Computed values

- HfSiO4 [I41/amd], Ru migration by the interstitial mechanism, path: the lowest for long-range travel along one line, charge +1: r2SCAN meta-GGA (remark: a change of spin could lower the barrier; not checked against measurements) activation barrier for hopping 1.36 eV, ΔVm (> 0 if the migration barrier rises under compression) 2.1 Å3
- Ta2C [P-3m1], Ru migration by the interstitial mechanism: HSE06 on r²SCAN geometries (remark: not checked against measurements; a hybrid on so coarse a k-mesh is unreliable in a metal) activation energy for migration within the (001) plane 3.00 eV
- hexagonal La2O3 [P-3m1], B migration by the interstitial mechanism, path: the lowest for long-range travel within one plane, charge -1: DFT (PBEsol) (remark: a change of spin could lower the barrier; not checked against measurements) activation barrier for hopping 1.12 eV
- divanadium nitride [P-31m], vacancy-mediated Y diffusion, occupying the V lattice site, associated with a missing V atom: optB86b-vdW on r²SCAN geometries (remark: not checked against measurements; activation energies built on it missed their lab check) Em along [001] 3.31 eV, upper limit on the migration energy for diffusion in all three dimensions 3.40 eV, E_saddle,max (solute hops) − E_min (solute–vacancy pair) 1.67 eV
- titanium monosilicide [Pnma], vacancy-mediated Au diffusion, Si-site substitution plus Si vacancy, b < c < a cell convention: PBEsol on r²SCAN geometries (remark: not checked against measurements; activation energies built on it missed their lab check) Em along [100] 3.04 eV, upper limit on the migration energy for diffusion in all three dimensions 3.16 eV, E_saddle,max (solute hops) − E_min (solute–vacancy pair) 2.58 eV
- zirconium disilicide [Cmcm], In interstitial migration, lattice parameters ordered b > a > c: RPBE on r²SCAN geometries (remark: not checked against measurements) activation energy for migration within the (010) plane 1.65 eV, 3D migration barrier 2.10 eV, transition-state solution energy of In, highest saddle, vs. elemental bulk In 5.55 eV
- diffusion of the B interstitial or interstitialcy along the Σ3 (111)[1-10] symmetric tilt grain boundary in diamond-cubic Si, with charge 0: DFT (PBEsol) (remark: not checked against measurements; a filled level lies in the conduction band, so the defect's own charge may not be the cell's) Em along [1-10] 0.94 eV, Em along [11-2] 0.94 eV, lowest activation energy for migration along the boundary minus that in the bulk 0.22 eV, migration barrier in the easiest direction minus the bulk's, plus the segregation energy -0.02 eV
- zirconium silicate [I41/amd], W interstitial migration, path: the lowest for long-range travel along one line, charge +2: DFT (PBEsol) (remark: a change of spin could lower the barrier; not checked against measurements) activation barrier for hopping 1.06 eV, ΔVm (> 0 if the migration barrier rises under compression) 2.9 Å3
- Ti2CN [I41/amd], vacancy-mediated Fe diffusion, ordered alloy, substitutional on the Ti site, paired with a Ti vacancy: r2SCAN meta-GGA (remark: not checked against measurements; activation energies built on it missed their lab check) 3D migration barrier 3.78 eV, E_saddle,max (solute hops) − E_min (solute–vacancy pair) 2.18 eV
- hafnium carbide [Fm-3m], vacancy-mediated Fe diffusion, occupying the Hf lattice site, associated with a missing Hf atom: PBEsol on r²SCAN geometries (remark: not checked against measurements; a lower path may be missing; activation energies built on it missed their lab check) 3D migration barrier 4.34 eV, E_saddle,max (solute hops) − E_min (solute–vacancy pair) 4.34 eV
- molybdenum phosphide [P-6m2], vacancy-mediated Os diffusion, occupying the P lattice site, associated with a missing P atom: r2SCAN meta-GGA (remark: not checked against measurements; an upper bound; activation energies built on it missed their lab check) activation energy for migration within the (001) plane 2.21 eV, upper limit on the migration energy for diffusion in all three dimensions 3.29 eV, E_saddle,max (solute hops) − E_min (solute–vacancy pair) 1.83 eV
- TiAlN2 [I41/amd], Fe interstitial migration, ordered phase of the alloy: r2SCAN meta-GGA (remark: not checked against measurements) Em along [100] 0.92 eV, 3D migration barrier 1.11 eV, transition-state solution energy of Fe, highest saddle, vs. elemental bulk Fe 8.32 eV